DFT results

Formula, Case, Theory, Remark, Initial-state In 1s core-level binding energy shift relative to the In average in the defect-free film [eV], Defect-induced initial-state shift in the In 1s binding energy of the same atom [eV]
amorphous-phase InGaZnO4, "In atom (bonded to 4 O and 1 H; to 6 O without the defect; 1.85 Å from the defect) at interstitial H (charge -1; as H on metal; nearest metals Zn at 1.8 Å, In at 1.8 Å, In at 2.6 Å, In at 3.2 Å and Ga at 3.3 Å)", r²SCAN, "not checked against measurements; a learned potential made the glass; usually not the lowest form at this charge; includes a lasting rearrangement of the glass; without the cell's charged background, about 0.2 eV higher per unit of positive charge; with the core hole its sign may differ", 0.11, -0.20